PBE predicts that Si5C2Ge3 [I-4m2] has a density of states within about 0.2 eV of the Fermi level of 0.073 states/eV per atom.